{"compound": "the gas-phase protolysis GeCl4 + CH3SH → GeCl3SCH3 + HCl", "method": "ωB97X-D3(BJ)", "S(products) − S(reactants) at 298 K and 1 bar [J/(mol K)]": -3.5, "reaction zero-point energy change ΔE_ZPE [kJ mol⁻¹]": -3.4}
{"compound": "gas-phase addition W((CH3)3CN)2(N(CH3)2)2 + HCl → W((CH3)3CNH)((CH3)3CN)(N(CH3)2)2Cl", "method": "ωB97X-D3(BJ)", "S(products) − S(reactants) at 298 K and 1 bar [J/(mol K)]": -169.4, "reaction zero-point energy change ΔE_ZPE [kJ mol⁻¹]": 21.7}
{"compound": "the gas-phase reaction MoH2Cp2 + Si(NH2)4 → MoH2(NH2)Cp + Si(NH2)3(cyclo[CHCHCHCHCH])", "system": "second reactant: a molecular model of an amino group; surface modeled: silicon nitride", "method": "ωB97X-D3(BJ)", "S(products) − S(reactants) at 298 K and 1 bar [J/(mol K)]": 71.2, "reaction zero-point energy change ΔE_ZPE [kJ mol⁻¹]": -14.1}
{"compound": "homogeneous gas-phase protolytic reaction between SiCl(CH3)(OH)2 and H2O producing SiCl(OH)3 and CH4", "method": "ωB97X-D3(BJ)", "S(products) − S(reactants) at 298 K and 1 bar [J/(mol K)]": -19.0, "reaction zero-point energy change ΔE_ZPE [kJ mol⁻¹]": 2.0}
{"compound": "exchange reaction NbF5(g) + SiCl(CH3)3(g) → NbClF4(g) + SiF(CH3)3(g)", "method": "ωB97X-D3(BJ)", "S(products) − S(reactants) at 298 K and 1 bar [J/(mol K)]": 9.1, "reaction zero-point energy change ΔE_ZPE [kJ mol⁻¹]": -0.1}
{"compound": "gas-phase reaction Rh(hfac)(CO) + H2O → RhH(hfac)(OH)(CO)", "system": "hfac: hexafluoroacetylacetonate", "method": "ωB97X-D3(BJ)", "remark": "a species has a lower, rearranged form", "S(products) − S(reactants) at 298 K and 1 bar [J/(mol K)]": -153.5, "reaction zero-point energy change ΔE_ZPE [kJ mol⁻¹]": 4.9}
{"compound": "gas-phase ligand exchange NiCl2 + SiH3N(CH3)2 → Ni(N(CH3)2)Cl + SiH3Cl", "method": "ωB97X-D3(BJ)", "S(products) − S(reactants) at 298 K and 1 bar [J/(mol K)]": 5.5, "reaction zero-point energy change ΔE_ZPE [kJ mol⁻¹]": -2.6}
{"compound": "homogeneous gas-phase protolytic reaction between HfCl2F2 and HF producing HfClF3 and HCl", "method": "ωB97X-D3(BJ)", "S(products) − S(reactants) at 298 K and 1 bar [J/(mol K)]": -0.4, "reaction zero-point energy change ΔE_ZPE [kJ mol⁻¹]": -4.5}
{"compound": "gas-phase reaction Ir(hfac)(CO)2 + HCl → IrH(hfac)Cl(CO)2", "system": "hfac: hexafluoroacetylacetonate", "method": "ωB97X-D3(BJ)", "S(products) − S(reactants) at 298 K and 1 bar [J/(mol K)]": -142.7, "reaction zero-point energy change ΔE_ZPE [kJ mol⁻¹]": 10.4}
{"compound": "exchange reaction Hf(CH3O)4(g) + GeH4(g) → HfH(CH3O)3(g) + GeH3OCH3(g)", "method": "ωB97X-D3(BJ)", "S(products) − S(reactants) at 298 K and 1 bar [J/(mol K)]": 28.4, "reaction zero-point energy change ΔE_ZPE [kJ mol⁻¹]": 2.0}
{"compound": "gas-phase ligand exchange NbCp(CO)4 + Al(CH3)3 → Nb(CH3)(CO)4 + Al(CH3)2Cp", "method": "ωB97X-D3(BJ)", "S(products) − S(reactants) at 298 K and 1 bar [J/(mol K)]": 22.2, "reaction zero-point energy change ΔE_ZPE [kJ mol⁻¹]": -6.4}
{"compound": "homogeneous gas-phase silylation step ReCl5 + SiHCl3 → Re(SiCl3)Cl4 + HCl", "method": "ωB97X-D3(BJ)", "remark": "an atom bridges the metal and another atom in the product", "S(products) − S(reactants) at 298 K and 1 bar [J/(mol K)]": -14.1, "reaction zero-point energy change ΔE_ZPE [kJ mol⁻¹]": -6.2}